DFT results

We ran r2SCAN on a Br-for-F substitution (Br_F) in scheelite-type LiScF4 (1 in every 16 substituted) and found that its lattice constant a is 5.089 Å, its lattice constant c is 10.37 Å, its mean distance from the doped site to its nearest neighbour is 2.446 Å and its change in volume per atom is 8.014 %.

When a neutral Ni-on-Pt antisite defect (Ni_Pt) (5-fold site) in Ca2Pt3NiGe4 in P-4m2, #115 (30-atom simulation cell, with respect to the elemental phases) is calculated with r2SCAN, the defect formation energy is 0.74 eV.

We ran PET-OMAD-S (machine-learned potential) on Y3Au5 in P-62m and found that its elastic constant C44 is 44.82 GPa, its Poisson's ratio (Hill average) is 0.322, its longitudinal speed of sound in a polycrystal is 3.594 km/s, its transverse speed of sound in a polycrystal is 1.843 km/s and its elastic Debye temperature is 221.4 K.

When a S-for-C substitution (S_C) (site 2 of 2) in Ti3MoC3 in Cmcm, #63 (1 in every 12 substituted) is calculated with BEEF-vdW, the density of states within about 0.4 eV of the Fermi level is 0.438 states/eV per atom.

We ran HSE06 on a Zn-for-Cu substitution (Zn_Cu) in YScCu2O4 in P-3m1, #164 (1 in every 8 substituted) and found that its theoretical widest gap near the Fermi level is 2.231 eV, its theoretical gap between filled and empty levels is 0.444 eV, its net spin moment of the cell is 1 μB and its largest spin moment on one atom is 0.189 μB.

We ran PET-OMat-S (machine-learned potential) on NbCoNiAl in F-43m, #216 and found that its longitudinal speed of sound in a polycrystal is 5.601 km/s, its transverse speed of sound in a polycrystal is 2.110 km/s and its elastic Debye temperature is 300.6 K.

When GaAl2As3 in Pm, #6 is calculated with PBEsol, the bulk modulus is 72 GPa.

When a neutral Se-on-Te antisite defect (Se_Te) in ordered PbSe0.75Te0.25 in I4/mmm, #139 (32 atoms per supercell) is calculated with mBJ, the theoretical widest gap near the Fermi level is 0.856 eV and the theoretical gap between filled and empty levels is 0.856 eV.

We ran r2SCAN on ZrTi2Pt3Si3 in P3m1, #156 and found that its lattice constant a is 4.203 Å and its lattice constant c is 10.34 Å.

We ran GFN1-xTB (tight binding) on B3N2As in P3m1 and found that its density of states within about 0.4 eV of the Fermi level is 0.068 states/eV per atom.

We ran SevenNet-0+D3(BJ) (machine-learned potential) on ordered YSe1.5S0.5 in P1, #1 and found that its bulk modulus is 62 GPa.

We ran PBEsol on a neutral Cu-on-Pd antisite defect (Cu_Pd) in ordered Zr0.5Ti0.5PdCuAl in P-4m2, #115 (32-atom simulation cell, with respect to the elemental phases) and found that its defect formation energy is 0.91 eV.

We ran PBEsol on a (110) slab of Y2Cu2Ga in Cmmm, #65 (3.9 Å thick film) and found that its density of states within about 0.2 eV of the Fermi level is 0.949 states/eV per atom.

When a Ga-for-Zn substitution (Ga_Zn) (site 3 of 3) in Sr5Zn6 in C2/m, #12 (1 in every 18 substituted) is calculated with r2SCAN+D3(BJ)-ATM, the density of states within about 0.4 eV of the Fermi level is 0.775 states/eV per atom.

We ran BEEF-vdW on a neutral vacant O site (Va_O) in Sr2TiTaO6 in Fm-3m, #225 (30 atoms per supercell) and found that its density of states within about 0.4 eV of the Fermi level is 0.300 states/eV per atom.

We ran mBEEF on a (10-10) slab of La6In2Al in P-62m, #189 (7.3 Å thick film) and found that its work function is 3.02 eV.